Calculated properties

- TiPdGe (titanium palladium germanide) in #62: r²SCAN (remark: without LO-TO splitting) highest Γ-point phonon frequency 283 cm-1
- LaHBrI in R3m, at 1 GPa: rVV10 (remark: without LO-TO splitting) highest Γ-point phonon frequency 962 cm-1
- ordered Sn0.25Si0.75 in #115, at 0.5 GPa: r²SCAN (remark: without LO-TO splitting) highest Γ-point phonon frequency 462 cm-1
- intermetallic TiTaWGa in #216: PET-MAD-S 1.6 (machine-learned potential) (remark: without LO-TO splitting) highest Γ-point phonon frequency 233 cm-1
- LaYGaZn in F-43m: HSE12 (remark: without LO-TO splitting) highest Γ-point phonon frequency 146 cm-1
- Cs3SeO4H in P-43m: AM05 (remark: without LO-TO splitting) highest Γ-point phonon frequency 812 cm-1
- L12 CrPd3, applied [110]–[001] shear of +4.5%: r²SCAN (remark: not the ground state; without LO-TO splitting) highest Γ-point phonon frequency 230 cm-1
- intermetallic RuCd2 in #123, using the RuIn2 cell parameters: r²SCAN (remark: without LO-TO splitting) highest Γ-point phonon frequency 230 cm-1
- LaZnGe (lanthanum zinc germanide) in #74: GGA-PBEsol (remark: without LO-TO splitting) highest Γ-point phonon frequency 242 cm-1
- HfMo2O8 in P-3m1, -2.4% biaxial strain in the (0001) plane: vdW-DF2 (remark: without LO-TO splitting) highest Γ-point phonon frequency 982 cm-1
- CsAg2F3 (cesium silver fluoride) in #71: WC (remark: without LO-TO splitting) highest Γ-point phonon frequency 319 cm-1
- InGa2AlSb4 (indium gallium aluminum antimonide) in #111, -1% isotropic strain within the (001) plane: r²SCAN (remark: without LO-TO splitting) highest Γ-point phonon frequency 315 cm-1